{"compound": "amorphous In-Ga-Zn-O (In:Ga:Zn = 1:1:2)", "system": "Zn atom (bonded to 3 O and 1 H; to 4 O without the defect; 1.82 Å from the defect) at an O vacancy holding one H (charge +1; as H on metal; the missing O was bonded to 1 In, 1 Ga and 2 Zn; nearest metals In at 2.0 Å, Zn at 2.3 Å, Zn at 2.4 Å, Ga at 2.7 Å and Zn at 3.5 Å)", "method": "DFT-r2SCAN", "remark": "not checked against measurements; a learned potential made the glass; includes a lasting rearrangement of the glass; without the cell's charged background, about 0.2 eV higher per unit of positive charge; with the core hole its sign may differ", "Zn 1s binding energy shift in the initial-state approximation, relative to the Zn mean in the pristine film [eV]": 0.85, "Zn 1s binding energy shift in the initial-state approximation, relative to the same atom without the defect [eV]": 0.69}
{"compound": "amorphous In-Ga-Zn oxide (In:Ga:Zn = 2:2:1)", "system": "Zn atom (bonded to 4 O; 3.57 Å from the defect) at interstitial H (charge -1; as a hydroxyl; nearest metals Zn at 2.5 Å, In at 2.7 Å, In at 2.8 Å, Ga at 2.9 Å and Zn at 2.9 Å)", "method": "DFT-r2SCAN", "remark": "not checked against measurements; a learned potential made the glass; it may ionize in a larger cell; metals trap two of the electrons, and in HSE06 such forms are almost never as stable as charge +1; includes a lasting rearrangement of the glass; without the cell's charged background, about 0.2 eV higher per unit of positive charge; with the core hole its sign may differ", "Zn 1s binding energy shift in the initial-state approximation, relative to the Zn mean in the pristine film [eV]": 0.04, "Zn 1s binding energy shift in the initial-state approximation, relative to the same atom without the defect [eV]": -0.10}
{"compound": "amorphous In-Ga-Zn-O (In:Ga:Zn = 1:3:2)", "system": "Zn atom (bonded to 5 O; to 4 O without the defect; 3.62 Å from the defect) at an O vacancy holding one H (charge -1; as H on metal; the missing O was bonded to 3 Ga and 1 Zn; nearest metals Ga at 2.0 Å, Ga at 2.2 Å, Ga at 2.4 Å, Zn at 2.4 Å and Ga at 3.0 Å)", "method": "DFT-r2SCAN", "remark": "not checked against measurements; a learned potential made the glass; it may ionize in a larger cell; metals trap two of the electrons, and in HSE06 such forms are almost never as stable as charge +1; includes a lasting rearrangement of the glass; without the cell's charged background, about 0.2 eV higher per unit of positive charge; with the core hole its sign may differ", "Zn 1s binding energy shift in the initial-state approximation, relative to the Zn mean in the pristine film [eV]": 0.31, "Zn 1s binding energy shift in the initial-state approximation, relative to the same atom without the defect [eV]": -0.07}
{"compound": "amorphous In-Ga-Zn-O (In:Ga:Zn = 5:1:3)", "system": "Zn atom (bonded to 4 O; 2.42 Å from the defect) at interstitial H (charge +1; as a hydroxyl; nearest metals Zn at 2.4 Å, In at 2.7 Å, In at 2.9 Å, In at 2.9 Å and In at 2.9 Å)", "method": "DFT-r2SCAN", "remark": "not checked against measurements; a learned potential made the glass; includes a lasting rearrangement of the glass; without the cell's charged background, about 0.2 eV higher per unit of positive charge; with the core hole its sign may differ", "Zn 1s binding energy shift in the initial-state approximation, relative to the Zn mean in the pristine film [eV]": -0.37, "Zn 1s binding energy shift in the initial-state approximation, relative to the same atom without the defect [eV]": -0.30}
{"compound": "a-InGaZnO4", "system": "Zn atom (bonded to 4 O; 3.67 Å from the defect) at interstitial H (charge +1; as a hydroxyl; nearest metals In at 2.4 Å, In at 2.7 Å, Zn at 2.8 Å, Ga at 2.8 Å and In at 2.9 Å)", "method": "DFT-r2SCAN", "remark": "not checked against measurements; a learned potential made the glass; without the cell's charged background, about 0.2 eV higher per unit of positive charge; with the core hole its sign may differ", "Zn 1s binding energy shift in the initial-state approximation, relative to the Zn mean in the pristine film [eV]": -0.37, "Zn 1s binding energy shift in the initial-state approximation, relative to the same atom without the defect [eV]": 0.14}
{"compound": "amorphous Ga-Zn oxide (Ga:Zn = 1:5)", "system": "Zn atom (bonded to 4 O; 3.86 Å from the defect) at an O vacancy holding one H (charge +1; as H on metal; the missing O was bonded to 1 Ga and 2 Zn; nearest metals Ga at 1.9 Å, Zn at 2.0 Å, Zn at 2.6 Å, Zn at 2.8 Å and Zn at 2.9 Å)", "method": "DFT-r2SCAN", "remark": "not checked against measurements; a learned potential made the glass; includes a lasting rearrangement of the glass; without the cell's charged background, about 0.2 eV higher per unit of positive charge; with the core hole its sign may differ", "Zn 1s binding energy shift in the initial-state approximation, relative to the Zn mean in the pristine film [eV]": -0.18, "Zn 1s binding energy shift in the initial-state approximation, relative to the same atom without the defect [eV]": 0.02}
{"compound": "a-In-Zn-O (cation ratio In:Zn = 1:3)", "system": "Zn atom (bonded to 4 O; to 3 O without the defect; 2.63 Å from the defect) at interstitial H (charge -1; as a hydroxyl; nearest metals Zn at 2.4 Å, Zn at 2.5 Å, Zn at 2.6 Å, Zn at 2.6 Å and Zn at 2.7 Å)", "method": "DFT-r2SCAN", "remark": "not checked against measurements; a learned potential made the glass; it may ionize in a larger cell; metals trap two of the electrons, and in HSE06 such forms are almost never as stable as charge +1; without the cell's charged background, about 0.2 eV higher per unit of positive charge; with the core hole its sign may differ", "Zn 1s binding energy shift in the initial-state approximation, relative to the Zn mean in the pristine film [eV]": 0.11, "Zn 1s binding energy shift in the initial-state approximation, relative to the same atom without the defect [eV]": -0.53}
{"compound": "a-In-Zn-O (cation ratio In:Zn = 1:5)", "system": "Zn atom (bonded to 5 O; to 4 O without the defect; 3.62 Å from the defect) at an O vacancy holding one H (charge +1; as H on metal; the missing O was bonded to 4 Zn; nearest metals Zn at 2.0 Å, Zn at 2.1 Å, Zn at 2.2 Å, Zn at 2.6 Å and Zn at 3.6 Å)", "method": "DFT-r2SCAN", "remark": "not checked against measurements; a learned potential made the glass; includes a lasting rearrangement of the glass; without the cell's charged background, about 0.2 eV higher per unit of positive charge; with the core hole its sign may differ", "Zn 1s binding energy shift in the initial-state approximation, relative to the Zn mean in the pristine film [eV]": -0.04, "Zn 1s binding energy shift in the initial-state approximation, relative to the same atom without the defect [eV]": -0.31}